r2SCAN+SOC run on Ag2Mo2O7 (P-1), holes finished: highest power factor over relaxation time (300 K) = 7.4 ×10¹⁰ W/(m K² s), highest power factor over relaxation time (600 K) = 12 ×10¹⁰ W/(m K² s), highest power factor over relaxation time (900 K) = 15 ×10¹⁰ W/(m K² s)
HSE06+SOC run on Ba2Sr(BO3)2 (C2/m), electrons finished: highest power factor over relaxation time (300 K) = 3.5 ×10¹⁰ W/(m K² s), highest power factor over relaxation time (600 K) = 9.5 ×10¹⁰ W/(m K² s), highest power factor over relaxation time (900 K) = 17 ×10¹⁰ W/(m K² s)
HSE06+SOC run on Cd4Te2SeS (I-42m), mobile electrons finished: highest power factor over relaxation time (300 K) = 1.3 ×10¹⁰ W/(m K² s), highest power factor over relaxation time (600 K) = 3.7 ×10¹⁰ W/(m K² s), highest power factor over relaxation time (900 K) = 6.7 ×10¹⁰ W/(m K² s)
r2SCAN+SOC run on orthorhombic Ca3AsN, hole carriers finished: highest power factor over relaxation time (with a coefficient of at least 100 microvolt per K, 300 K) = 5.8 ×10¹⁰ W/(m K² s)
HSE06+SOC run on Ga2S3 (digallium trisulfide) (Imm2), mobile electrons finished: highest power factor over relaxation time (with a coefficient of at least 100 microvolt per K, 300 K) = 2.1 ×10¹⁰ W/(m K² s), highest power factor over relaxation time (with a coefficient of at least 100 microvolt per K, 600 K) = 6.7 ×10¹⁰ W/(m K² s)
r2SCAN+SOC run on Ag2HgGeTe2Se2 (Fmm2), mobile electrons (remark: The undoped crystal's own electrons and holes change the coefficient by 10 μV/K or more up to 10¹⁹ per cm³ at 300 K, up to 10¹⁹ at 600 K and up to 10²⁰ at 900 K, and the second set's often at heavier doping and lower temperature too. Those values hang on the overlap, and on giving electrons and holes the same relaxation time. r2SCAN can close a real gap. HSE06 gives these bands a gap of 0.20 eV) finished: highest power factor over relaxation time (300 K) = 3.2 ×10¹⁰ W/(m K² s), highest power factor over relaxation time (600 K) = 12 ×10¹⁰ W/(m K² s), highest power factor over relaxation time (900 K) = 23 ×10¹⁰ W/(m K² s)
r2SCAN+SOC run on CdZnTeSe (Cc), hole carriers finished: highest power factor over relaxation time (with a coefficient of at least 100 microvolt per K, 300 K) = 5.6 ×10¹⁰ W/(m K² s)
r2SCAN+SOC run on ZnIn2TeS3 (P1), hole carriers finished: highest power factor over relaxation time (with a coefficient of at least 100 microvolt per K, 300 K) = 7.9 ×10¹⁰ W/(m K² s)
HSE06+SOC run on BaSrCaWO6 (P-1), hole carriers (remark: The holes are so heavy that they may hop rather than move in bands, which the calculation assumes) finished: highest power factor over relaxation time (300 K) = 16 ×10¹⁰ W/(m K² s), highest power factor over relaxation time (600 K) = 18 ×10¹⁰ W/(m K² s), highest power factor over relaxation time (900 K) = 19 ×10¹⁰ W/(m K² s)
r2SCAN+SOC run on ScP3O9 (Cc), electrons (remark: The electrons are so heavy that they may hop rather than move in bands, which the calculation assumes) finished: highest power factor over relaxation time (300 K) = 4.6 ×10¹⁰ W/(m K² s), highest power factor over relaxation time (600 K) = 4.2 ×10¹⁰ W/(m K² s), highest power factor over relaxation time (900 K) = 3.5 ×10¹⁰ W/(m K² s)
HSE06+SOC run on SrZn2As2 (P-3m1), hole carriers finished: highest power factor over relaxation time (with a coefficient of at least 100 microvolt per K, 300 K) = 4.1 ×10¹⁰ W/(m K² s), highest power factor over relaxation time (with a coefficient of at least 100 microvolt per K, 600 K) = 13 ×10¹⁰ W/(m K² s), highest power factor over relaxation time (with a coefficient of at least 100 microvolt per K, 900 K) = 29 ×10¹⁰ W/(m K² s)
r2SCAN+SOC run on Ag2B2SeS3 (C2), mobile electrons finished: highest power factor over relaxation time (300 K) = 5.8 ×10¹⁰ W/(m K² s), highest power factor over relaxation time (600 K) = 22 ×10¹⁰ W/(m K² s), highest power factor over relaxation time (900 K) = 38 ×10¹⁰ W/(m K² s)
r2SCAN+SOC run on Cu2CdSiTeS3 (Cm), mobile electrons finished: highest power factor over relaxation time (300 K) = 2.8 ×10¹⁰ W/(m K² s), highest power factor over relaxation time (600 K) = 11 ×10¹⁰ W/(m K² s), highest power factor over relaxation time (900 K) = 23 ×10¹⁰ W/(m K² s)
HSE06+SOC run on Ru2ZrSi (Fm-3m), holes finished: highest power factor over relaxation time (with a coefficient of at least 100 microvolt per K, 300 K) = 4.0 ×10¹⁰ W/(m K² s)
r2SCAN+SOC run on cubic perovskite strontium metagermanate, mobile electrons (remark: The undoped crystal's own electrons and holes change the coefficient by 10 μV/K or more up to 10¹⁸ per cm³ at 900 K, and the second set's often at heavier doping and lower temperature too. Those values hang on the gap, and on giving electrons and holes the same relaxation time. r2SCAN usually makes a gap too narrow. HSE06 gives these bands a gap of 2.01 eV) finished: highest power factor over relaxation time (300 K) = 1.7 ×10¹⁰ W/(m K² s), highest power factor over relaxation time (600 K) = 4.8 ×10¹⁰ W/(m K² s), highest power factor over relaxation time (900 K) = 8.8 ×10¹⁰ W/(m K² s)
HSE06+SOC run on Al2SbP (P-4m2), mobile electrons finished: highest power factor over relaxation time (with a coefficient of at least 100 microvolt per K, 900 K) = 24 ×10¹⁰ W/(m K² s)
HSE06+SOC run on zincblende aluminium arsenide, hole carriers finished: highest power factor over relaxation time (with a coefficient of at least 100 microvolt per K, 300 K) = 8.9 ×10¹⁰ W/(m K² s), highest power factor over relaxation time (with a coefficient of at least 100 microvolt per K, 600 K) = 36 ×10¹⁰ W/(m K² s)
HSE06+SOC run on half-Heusler TaRhSn, mobile electrons finished: highest power factor over relaxation time (300 K) = 7.6 ×10¹⁰ W/(m K² s), highest power factor over relaxation time (600 K) = 21 ×10¹⁰ W/(m K² s), highest power factor over relaxation time (900 K) = 48 ×10¹⁰ W/(m K² s)
r2SCAN+SOC run on BaZnO2 (P3121), holes finished: highest power factor over relaxation time (300 K) = 10 ×10¹⁰ W/(m K² s), highest power factor over relaxation time (600 K) = 18 ×10¹⁰ W/(m K² s), highest power factor over relaxation time (900 K) = 20 ×10¹⁰ W/(m K² s)
HSE06+SOC run on Zn2PdO4 (Imma), mobile electrons finished: highest power factor over relaxation time (300 K) = 14 ×10¹⁰ W/(m K² s), highest power factor over relaxation time (600 K) = 41 ×10¹⁰ W/(m K² s), highest power factor over relaxation time (900 K) = 66 ×10¹⁰ W/(m K² s)
r2SCAN+SOC run on cubic trisilver phosphate, hole carriers (remark: The undoped crystal's own electrons and holes change the coefficient by 10 μV/K or more up to 10¹⁸ per cm³ at 600 K and up to 10²⁰ at 900 K, and the second set's often at heavier doping and lower temperature too. Those values, of which some even have their sign reversed, hang on the gap, and on giving electrons and holes the same relaxation time. r2SCAN usually makes a gap too narrow. HSE06 gives these bands a gap of 1.76 eV) finished: highest power factor over relaxation time (300 K) = 18 ×10¹⁰ W/(m K² s), highest power factor over relaxation time (600 K) = 36 ×10¹⁰ W/(m K² s), highest power factor over relaxation time (900 K) = 42 ×10¹⁰ W/(m K² s)
r2SCAN+SOC run on Zr2ON2 (P1), mobile electrons finished: highest power factor over relaxation time (300 K) = 3.4 ×10¹⁰ W/(m K² s), highest power factor over relaxation time (600 K) = 9.3 ×10¹⁰ W/(m K² s), highest power factor over relaxation time (900 K) = 16 ×10¹⁰ W/(m K² s)
r2SCAN+SOC run on SrYAgSe3 (Cmcm), hole carriers finished: highest power factor over relaxation time (with a coefficient of at least 100 microvolt per K, 300 K) = 5.3 ×10¹⁰ W/(m K² s)
r2SCAN+SOC run on CaSc2Te4 (P2/m), hole carriers (remark: The undoped crystal's own electrons and holes change the coefficient by 10 μV/K or more up to 10¹⁸ per cm³ at 300 K, up to 10¹⁹ at 600 K and up to 10²⁰ at 900 K, and the second set's often at heavier doping and lower temperature too. Those values hang on the gap, and on giving electrons and holes the same relaxation time. r2SCAN usually makes a gap too narrow. HSE06 gives these bands a gap of 0.54 eV) finished: highest power factor over relaxation time (300 K) = 3.3 ×10¹⁰ W/(m K² s), highest power factor over relaxation time (600 K) = 11 ×10¹⁰ W/(m K² s), highest power factor over relaxation time (900 K) = 19 ×10¹⁰ W/(m K² s)